low-density a-InGaZnO₄ model with ρ = 5.24 g·cm⁻³, In atom (with a share of the trapped electrons; neighbours O at 2.20 and 2.57 Å; nearest metal In at 3.46 Å; 2.91 Å from the defect) at interstitial H (charge -1; as a hydroxyl; nearest metals Zn at 2.4 Å, Zn at 2.4 Å, Ga at 2.6 Å, In at 2.9 Å and In at 3.5 Å)
functional: LAK on r²SCAN geometries
remark: such values missed their lab check, which had only other elements; a learned potential made the glass; it may ionize in a larger cell; metals trap two of the electrons, and in HSE06 such forms are almost never as stable as charge +1
C_Q(¹¹⁵In): -348 MHz
quadrupolar asymmetry: 0.26

reaction Ru(PhEt)(chd)* → Ru(cyclo[CH2CHCHCHCHCH])(PhEt)* + H* on Ru(0001) precovered with 7.5 O per nm², 1.59 nm² cell, PhEt: ethylbenzene, chd: 1,3-cyclohexadiene
functional: harmonic transition-state theory on RPBE//rev-vdW-DF2
remark: may be too fast, as any rise to the separated fragments isn't counted; the reactant is unbound in this method, so this means little
log10 of the rate constant of the forward reaction in s⁻¹ at 200 °C: 13.0
log10 of the rate constant of the forward reaction in s⁻¹ at 300 °C: 13.1
log10 of the rate constant of the forward reaction in s⁻¹ at 400 °C: 13.1

amorphous 3:1:2 indium-gallium-zinc oxide, O atom (bonded to 2 In and 2 Zn; 3.26 Å from the defect) at an O vacancy (charge 0; the missing O was bonded to 1 In, 1 Ga and 2 Zn; nearest metals Ga at 1.8 Å, Zn at 1.9 Å, Zn at 2.4 Å, In at 2.5 Å and In at 3.4 Å)
functional: r2SCAN
remark: such values missed their lab check; a learned potential made the glass; the sign means little, as η is near 1
¹⁷O NMR quadrupolar coupling parameter C_Q: 1.14 MHz
quadrupolar asymmetry: 0.95

gas-phase reaction GeH2Br2 → GeHBr2 + H
functional: a collision-limit estimate on r²SCAN-D4//PBE0-D3(BJ)
remark: not checked against measurements
log10 of the upper-bound first-order rate constant (s⁻¹) in the high-pressure limit at 200 °C: -17.5
log10 of the upper-bound first-order rate constant (s⁻¹) in the high-pressure limit at 300 °C: -11.5
log10 of the upper-bound first-order rate constant (s⁻¹) in the high-pressure limit at 400 °C: -7.2

methylated a-SiO₂ slab modeling SiOCH, bearing 2.8 Si-CH₃ groups and 1.4 OH groups per nm², trimethoxy(phenyl)silane adsorbed, 1.45 nm² cell
functional: optB88-vdW//r²SCAN+rVV10
remark: not checked against measurements; one patch of a glass that a learned potential made; the slab may have a lower form
molecular adsorption energy, E(surface + molecule) − E(surface) − E(molecule): -1.43 eV

amorphous Ga-Zn mixed oxide with a molar Ga-to-Zn ratio of 1:5, Zn atom (neighbours O at 1.95, 1.97 and 2.06 Å; nearest metal Zn at 2.70 Å; 1.8 Å from the defect) at an O vacancy (charge +1; the missing O was bonded to 1 Ga and 2 Zn; nearest metals Zn at 1.5 Å, Zn at 1.8 Å, Ga at 2.9 Å, Zn at 3.0 Å and Zn at 3.5 Å)
functional: r2SCAN
remark: a learned potential made the glass; it may ionize in a larger cell; this form is never the stable one in HSE06
N_s↑ − N_s↓ in the atom's PAW sphere: 0.035 electrons
on-site p spin magnetisation within the PAW radius: 0.025 electrons
d component of the site-projected spin magnetisation (PAW sphere): 0.029 electrons

amorphous 1:2:1 indium-gallium-zinc oxide, Ga atom (bonded to 5 O; 3.03 Å from the defect) at interstitial H (charge +1; as a hydroxyl; nearest metals Ga at 2.5 Å, In at 2.7 Å, Zn at 2.7 Å, In at 2.9 Å and Ga at 2.9 Å)
functional: LAK on r²SCAN geometries
remark: such values missed their lab check; a learned potential made the glass
⁷¹Ga quadrupole coupling constant (C_Q): 13.1 MHz

amorphous Ga-Zn oxide (Ga:Zn = 2:1), Ga atom (neighbours O at 1.91, 1.91, 1.95, 2.00 and 2.08 Å; nearest metal Zn at 2.89 Å; 4.31 Å from the defect) at an O vacancy (charge +1; the missing O was bonded to 2 Ga and 1 Zn; nearest metals Ga at 1.7 Å, Ga at 1.8 Å, Zn at 2.2 Å, Zn at 3.0 Å and Ga at 3.0 Å)
functional: HSE06 on r²SCAN geometries
remark: not checked against measurements; a learned potential made the glass; this method's Ga and In couplings were 30 to 70% too small in two measured radicals; the isotropic part lacks core polarization; this form is never the stable one in HSE06
a_iso for ⁶⁹Ga: 90.0 MHz
smallest-magnitude principal value of the ⁶⁹Ga hyperfine tensor: 87.0 MHz
intermediate-magnitude principal value of the ⁶⁹Ga hyperfine tensor: 87.0 MHz
largest-magnitude principal value of the ⁶⁹Ga hyperfine tensor: 96.0 MHz

gaseous Zn(Me-amd)⁺, cation of: (N,N'-dimethylacetamidinato)zinc
functional: ωB97M-V//ωB97X-D3(BJ)
multiplicity of the electronic ground state: 1

the reaction CHOH* → COH* + H* on Si-terminated NiSi2(111)
functional: optB88-vdW//rev-vdW-DF2
remark: not checked against measurements
ΔE of reaction with adsorbates at infinite separation: 0.59 eV

reaction Ir(MeCp)(chd)* → Ir(cyclo[C(CH2)CHCHCHCH])(chd)* + H* on Ir(111) precovered with 7.4 O per nm², 1.61 nm² cell, chd: 1,3-cyclohexadiene
functional: optB88-vdW//rev-vdW-DF2
remark: the same calculation in rev-vdW-DF2 missed its lab check on clean surfaces' barriers; the barrier may be too high, as the path starts above the reactants' lowest state; any barrier to entering the layer is left out
E_TS − E(gas-phase reactant): 0.01 eV

amorphous In-Ga-Zn oxide (In:Ga:Zn = 1:3:6), Zn atom (bonded to 4 O at 1.88 to 2.02 Å), defect-free, quenched sample 3
functional: r2SCAN
remark: such values missed their lab check; a learned potential made the glass; the sign means little, as η is near 1
⁶⁷Zn C_Q: 20.7 MHz
quadrupolar asymmetry: 0.90

first transition state in the aqueous oxidation of the Si-H bond of Si(SiH3)(NH2)(OH)-H (a cluster model of silicon with nitrogen) by H2O2, 3 further explicit waters, etchant at 1 mol/L, multistep oxidation; at this point: Si-O forms and H transfer
functional: ωB97M-V/SMD//B3LYP-D4
Wiberg bond index (WBI) for the Si-H bond to the departing group: 0.86
q_IAO(central Si): 1.15 e
net atomic charge of the leaving H from IAO population analysis: -0.19 e
WBI of the forming Si–O bond: 0.18

bcc Mo(110) / one sheet of graphene / bcc W(110) junction, listed from the bottom up, matched at 8:11:8 surface cells, strained by up to 2.3%, each crystal's close-packed rows turned from the last one's by 11° then 11°, taking the sheet's zigzag rows
functional: r²SCAN+rVV10
remark: an idealized interface; a layer is distorted or partly rebuilt
electrons lost per unit area by the lower Mo (Bader analysis, negative if gained): 3.9 e/nm²
net Bader charge per area of the graphene: -8.0 e/nm²
Q_Bader/A of the upper W: 4.1 e/nm²

bare W(110) surface, reaction CH3S* → CH3* + S* at a full inhibitor layer of methanethiol (bound by MeSH → CH3S* + ½ H2; 8.1 per nm²), 1.48 nm² cell
functional: transition-state theory on r²SCAN+rVV10
remark: this method missed its lab check on layers' densities and losses; a higher saddle may lie on the way; other bonds change too; the products may lie far above their lowest places
log10 of the back-reaction rate constant in s⁻¹ at 250 °C: 6.9

(111) surface of Ag
functional: r²SCAN+rVV10
WF: 4.53 eV

gaseous SnCl(OMe), name: chloro(methoxo)tin
functional: ωB97M-V//ωB97X-D3(BJ)
energy change on structural relaxation of the cation after vertical ionization: -0.64 eV
E(anion, optimized) − E(anion, neutral geometry): -0.26 eV

N-covered CoAl(110) surface with Al/Co termination (atomic N adlayer), 0.91 nm² cell
functional: r²SCAN+rVV10//rev-vdW-DF2
remark: not checked against measurements; the energy of spin polarization is rev-vdW-DF2's; the program warned about an electronic state; the slab's lower magnetic state isn't used
E_f per adsorbate at 4.4 nm⁻² (average, referenced to N₂(g)): -0.62 eV
E_f per adsorbate at 6.6 nm⁻² (average, referenced to N₂(g)): -0.48 eV

gaseous SnCl4(PH3), name: tetrachloro(phosphine)tin
functional: binary-encounter-Bethe (BEB) theory on Hartree-Fock orbitals with an ωB97M-V threshold
remark: not checked against measurements
total ionisation cross section σ_ion for 12 eV electrons: 0.209 Å²
total ionisation cross section σ_ion for 15 eV electrons: 2.19 Å²
total ionisation cross section σ_ion for 20 eV electrons: 7.18 Å²
total ionisation cross section σ_ion for 30 eV electrons: 13.8 Å²
total ionisation cross section σ_ion for 50 eV electrons: 18.9 Å²
total ionisation cross section σ_ion for 70 eV electrons: 19.6 Å²

a-Si₃N₄ with 4.3 NH₂/nm² and 4.3 NH/nm², reaction phenol → OPh* + H* (by O-H scission, opening one of the surface's Si-N bonds), 1.16 nm² cell, gas at 10 Pa
functional: transition-state theory on HSE06-D3(BJ)//r²SCAN+rVV10
remark: r2SCAN+rVV10 missed its lab check on sticking probabilities; its edge-sharing tetrahedra may be unusually reactive; one patch of a glass that a learned potential made; the slab has a lower form
Arrhenius activation energy at 250 °C, relative to the adsorbed state: 1.25 eV
log10 of the forward rate constant from the adsorbed state (s⁻¹) at 250 °C: 0.6
log10 of the back-reaction rate constant in s⁻¹ at 250 °C: -1.5
log₁₀ of the forward reaction rate per surface site (s⁻¹) at 250 °C, back reaction ignored: -2.2

CHNH* → HCN* + H* on the Mo/Si-terminated (110) surface of tetragonal MoSi₂
functional: rev-vdW-DF2
N-H bond length in the transition state (breaking bond): 1.61 Å
absolute value of the transition-state imaginary frequency, frozen slab: 868 1/cm
net adsorbate charge at the transition state from Bader analysis: -1.80 e
zero-point energy contribution to the forward activation barrier: -0.20 eV

substitutional magnesium (Mg_In) with additional hydrogen near the a-HfO₂/a-In₃GaZn₂O₈ heterointerface, 3.2 Å into the amorphous In3GaZn2O8 from interface 1
functional: r2SCAN
remark: one site in one model; not checked against measurements
energy required to remove the H atom to a free neutral atom at fixed defect charge 0: 4.50 eV
E_bind of H (isolated-atom reference, positive = stable against loss of the atom), E_F at the amorphous In₃GaZn₂O₈ VBM: 4.15 eV
energy required to remove the H atom to a free atom, with the Fermi level at midgap of amorphous In₃GaZn₂O₈: 3.84 eV
dissociation energy for release of a free H atom, E_F = E_CBM of a-In₃GaZn₂O₈: 3.25 eV

gas-phase dissociation Zr(NH2)2(NMe2)2 → Zr(NH2)(NMe2)2 + NH2
functional: ωB97M-V//ωB97X-D3(BJ)
remark: not checked against measurements
bond cleavage energy at 0 K: 4.28 eV

GaAl₇N₈ in Cm, interstitial W atom (Wᵢ), an ordered alloy
functional: r²SCAN with HSE06 band edges
remark: a lower state may be missing
zero-phonon line energy E_ZPL for capture of a hole by the defect with charge +1: 2.87 eV
reorganisation energy λ for hole capture by a centre of charge +1: 0.83 eV
photoluminescence linewidth at 300 K for recombination of a valence-band hole with the defect in charge state +1: 0.61 eV